Simulation summary

When Cu_Zr in m-ZrO₂ (spin magnetic moments of 3 and 2 μB in charge states +2 and +1, respectively) is calculated with DD-r2SCAN (remark: the same atoms are lower as another defect; the spin is unsure; from an extrapolated curve; such values missed their lab check), the ΔE_rel at q = +2, initial geometry q = +1 is 1.18 eV and the Huang–Rhys factor in charge state +2, starting from the geometry of charge state +1 is 31.
When S_C in cubic C in Fd-3m (spin magnetic moments of 1 and 0 μB in charge states +1 and 0, respectively) is calculated with DFT (r2SCAN) (remark: such values missed their lab check), the ΔE_rel at q = +1, initial geometry q = 0 is 0.54 eV, the Huang–Rhys factor in charge state +1, starting from the geometry of charge state 0 is 9.6, the effective phonon energy ħΩ in charge state +1, along the +1/0 configuration coordinate is 56 meV, the ΔE_rel at q = 0, initial geometry q = +1 is 0.36 eV, the Huang–Rhys factor in charge state 0, starting from the geometry of charge state +1 is 5.8 and the effective phonon energy ħΩ in charge state 0, along the +1/0 configuration coordinate is 63 meV.
We ran hybrid DFT (HSE06) on O on N's site in Si2N2O in Cmc21 (net spin 1 μB at charge 0 and 0 μB at charge -1, in a metastable form at charge -1) (remark: one charge is never the lowest (negative U); such values missed their lab check) and found that its ΔE_rel at q = 0, initial geometry q = -1 is 1.46 eV, its Huang–Rhys factor in charge state 0, starting from the geometry of charge state -1 is 27, its effective phonon energy ħΩ in charge state 0, along the 0/-1 configuration coordinate is 48 meV, its ΔE_rel at q = -1, initial geometry q = 0 is 1.50 eV, its Huang–Rhys factor in charge state -1, starting from the geometry of charge state 0 is 26 and its effective phonon energy ħΩ in charge state -1, along the 0/-1 configuration coordinate is 52 meV.
We ran HISS on Sr_Hf in o-HfO₂ in Pca2₁ (spin magnetic moments of 0 and 1 μB in charge states 0 and -1, respectively) (remark: a lower electronic state was found; one charge is never the lowest (negative U); from an extrapolated curve; such values missed their lab check) and found that its ΔE_rel at q = -1, initial geometry q = 0 is 4.90 eV and its Huang–Rhys factor in charge state -1, starting from the geometry of charge state 0 is 190.
When Tc on Si's site in alpha-quartz SiO2 in P3221 (net spin 3 μB at charge -2 and 4 μB at charge -3, in a metastable form at charge -2) is calculated with DFT (r2SCAN) (remark: an unsure charge correction; such values missed their lab check), the ΔE_rel at q = -2, initial geometry q = -3 is 1.34 eV, the Huang–Rhys factor in charge state -2, starting from the geometry of charge state -3 is 44, the effective phonon energy ħΩ in charge state -2, along the -2/-3 configuration coordinate is 24 meV, the ΔE_rel at q = -3, initial geometry q = -2 is 1.35 eV, the Huang–Rhys factor in charge state -3, starting from the geometry of charge state -2 is 45 and the effective phonon energy ħΩ in charge state -3, along the -2/-3 configuration coordinate is 24 meV.
We ran hybrid DFT (HSE06) on Ta_Ga in 3C-GaP (spin magnetic moments of 1 and 2 μB in charge states +1 and 0, respectively) (remark: such values missed their lab check) and found that its ΔE_rel at q = +1, initial geometry q = 0 is 0.11 eV, its Huang–Rhys factor in charge state +1, starting from the geometry of charge state 0 is 4.1, its effective phonon energy ħΩ in charge state +1, along the +1/0 configuration coordinate is 24 meV, its ΔE_rel at q = 0, initial geometry q = +1 is 0.11 eV, its Huang–Rhys factor in charge state 0, starting from the geometry of charge state +1 is 4.0 and its effective phonon energy ħΩ in charge state 0, along the +1/0 configuration coordinate is 25 meV.
We ran DFT (r2SCAN) on Cu_Mg in B1 MgO (spin magnetic moments of 1 and 0 μB in charge states 0 and -1, respectively) (remark: such values missed their lab check) and found that its ΔE_rel at q = 0, initial geometry q = -1 is 1.28 eV, its Huang–Rhys factor in charge state 0, starting from the geometry of charge state -1 is 18, its effective phonon energy ħΩ in charge state 0, along the 0/-1 configuration coordinate is 63 meV, its ΔE_rel at q = -1, initial geometry q = 0 is 1.31 eV, its Huang–Rhys factor in charge state -1, starting from the geometry of charge state 0 is 19 and its effective phonon energy ħΩ in charge state -1, along the 0/-1 configuration coordinate is 63 meV.
We ran DFT (r2SCAN) on V_Ti in rutile (TiO₂) (spin magnetic moments of 2 and 1 μB in charge states 0 and -1, respectively) (remark: one charge is never the lowest (negative U); depends on the cell's size; such values missed their lab check) and found that its ΔE_rel at q = -1, initial geometry q = 0 is 1.40 eV.